Calculated properties

TiPtCuAl (F-43m), (110) surface, 8.6 Å film; r2SCAN meta-GGA; density of states within about 0.2 eV of the Fermi energy 0.527 states/eV per atom
tetragonal BaAl<sub>2</sub>S<sub>4</sub> (barium thioaluminate) (P4/nbm), V<sub>S</sub><sup>0</sup> defect, simulation box of 28 atoms; DFT (PBEsol); calculated max. energy gap near E<sub>F</sub> 2.339 eV; calculated gap between the highest occupied and lowest unoccupied levels 2.339 eV [lab value: undoped BaAl2S4 (cubic, Pa-3): band gap 4.1 eV]
monoclinic Au<sub>6</sub>La<sub>5</sub>Ca (C2/m); DFT (PBEsol); density of states within about 0.4 eV of the Fermi energy 0.848 states/eV per atom
BaLaPd2As2 (P-3m1), neutral La vacancy, 24-atom cell, from the pure elements; DFT (PBEsol); energy of formation 5.58 eV
orthorhombic AlGa<sub>2</sub>As<sub>2</sub>Sb (Imm2); HSE06 hybrid DFT; calculated band gap 1.15 eV
tetragonal AgDyTe<sub>2</sub> (P-42<sub>1</sub>m), (1 0 0)-oriented surface, t<sub>film</sub> = 3.5 Å; PBEsol+SOC; E<sub>vac</sub> − E<sub>F</sub> 4.96 eV
cubic BiIrSc (F-43m), (1 1 0)-oriented surface, t<sub>film</sub> = 11.3 Å; DFT-LDA; density of states within about 0.2 eV of the Fermi energy 0.784 states/eV per atom
orthorhombic Zn<sub>5</sub>AlSeTe<sub>5</sub> (Aem2), intermediate defect pair; r2SCAN+D4; calculated max. energy gap near E<sub>F</sub> 1.352 eV; calculated gap between the highest occupied and lowest unoccupied levels 0.000 eV
cristobalite-type germanium dioxide (P4<sub>1</sub>2<sub>1</sub>2), Co<sub>Ge</sub> defect, sublattice concentration 1/8; DFT-LDA; energy of substitution 4.07 eV
α-AgGaO2 (R-3m), Ge substituting for O, 1 in 14; HSE06 hybrid DFT; calculated max. energy gap near E<sub>F</sub> 1.193 eV; calculated gap between the highest occupied and lowest unoccupied levels 0.151 eV [lab value: undoped AgGaO2 (α, R-3m): band gap 2.4 eV]
orthorhombic PtB (platinum monoboride) (Fmmm); r2SCAN meta-GGA (remark: doubtful: two programs disagree under PBEsol); refractive index at 193 nm 1.506
cubic Cr<sub>23</sub>C<sub>6</sub> (Fm-3m), Si<sub>C</sub> defect, sublattice concentration 1/6; DFT (PBEsol); density of states within about 0.4 eV of the Fermi energy 0.891 states/eV per atom